First-principles data

1. lithium dysprosium bismuth sulfide Li3DyBi2S6 (space group C2/m, #12): r2SCAN shifted to the HSE06 gap (remark: 4f levels left out) direct absorption onset at α = 1 μm⁻¹ 3.15 eV, calculated absorption onset relative to the band gap 0.54 eV, direct absorption onset at α = 10 μm⁻¹ 3.32 eV, α_dir(589 nm) 0.00 per μm, ideal solar cell efficiency for a 0.5 μm thick absorber with direct absorption only 2.9 %
2. Mg-Pd-Cu compound Mg6Pd5Cu (space group Immm, #71): r2SCAN PDOS(E_F) of palladium 4d orbitals per eV per atom of Pd 0.19, PDOS(E_F) of copper 3d orbitals per eV per atom of Cu 0.081
3. sodium barium ruthenium oxide Na2Ba4Ru2O11 (space group Amm2, #38): r2SCAN net spin moment 0.00 μB/atom
4. C8H20Br4N2Pb (space group P21/c, #14): r2SCAN+rVV10 electron effective mass 0.51 mₑ
5. thallium silver lead fluoride TlAgPbF6 (space group P42nm, #102): r2SCAN in-plane electron effective mass m*_ab 3.4 mₑ, electron effective mass along [001] 9.1 mₑ
6. Sr-In-Ga compound Sr3InGa (space group C2/m, #12): r2SCAN mean net atomic charge of Sr from Bader analysis 1.19 e, mean net atomic charge of In from Bader analysis -1.94 e, mean net atomic charge of Ga from Bader analysis -1.63 e
7. lanthanum cobalt iridium nitride La2CoIrN (space group P4/mmm, #123): r2SCAN imaginary part of the interband dielectric function at 0.5 eV 32, imaginary part of the interband dielectric function at 0.75 eV 38, imaginary part of the interband dielectric function at 1 eV 36, imaginary part of the interband dielectric function at 1.25 eV 28, imaginary part of the interband dielectric function at 1.5 eV 21, imaginary part of the interband dielectric function at 2 eV 23
8. lithium calcium lutetium fluoride Li2CaLuF8 (space group I-4, #82): r2SCAN μ_Lu 0.13 μB
9. vanadium manganese cobalt silicide VMnCo4Si2 (space group R-3m, #166): r2SCAN PDOS(E_F) of vanadium 3d orbitals per eV per atom of V 1.38, PDOS(E_F) of manganese 3d orbitals per eV per atom of Mn 0.35, PDOS(E_F) of cobalt 3d orbitals per eV per atom of Co 0.29, PDOS(E_F) of silicon 3p orbitals per eV per atom of Si 0.17
10. La-Ti-Ni compound LaTi2Ni2 (space group I4/mmm, #139): r2SCAN DOS at E_F 0.79 per eV per atom
11. TiTa8Nb2 (space group C2/m): r2SCAN mean net atomic charge of Ti from Bader analysis 0.99 e, mean net atomic charge of Ta from Bader analysis -0.15 e, mean net atomic charge of Nb from Bader analysis 0.11 e
12. C12H11NO2S2 (space group P-1, #2): r2SCAN+rVV10 mean atomic volume 9.8 A^3/atom
13. Sc-Ru-Rh-In compound ScRuRhIn (space group Pmmm, #47): r2SCAN ħω_p (intraband, unscreened) 4.66 eV, minimum unscreened ħω_p over polarizations 4.55 eV, lowest plasmon excitation energy 12.54 eV, solar absorptance of an opaque sample 48 %, visible transmittance T_vis at a film thickness of 10 nm 27 %, spectral width of the indefinite-permittivity range 0.00 eV
14. CoMnCr2O6 (space group R3): HSE06 largest sphere-integrated Mn moment magnitude 2.72 μB, largest sphere-integrated Co moment magnitude 2.55 μB, largest sphere-integrated Cr moment magnitude 2.47 μB
15. Ru-Ir compound Ru2Ir (space group Pnma, #62), Ru-99 Mossbauer data: r2SCAN site-averaged isomer shift δ_IS (rel. to Ru metal) -0.07 mm/s
16. C12H7Cl2NO6 (space group Pc, #7): r2SCAN+rVV10 nitrogen electric field gradient (V_zz) 2.05 ×10²¹ V/m², EFG asymmetry parameter η at the N site 0.88, size of the N NMR quadrupolar coupling C_Q 1.01 MHz, maximum nitrogen nuclear quadrupole resonance (NQR) frequency 0.982 MHz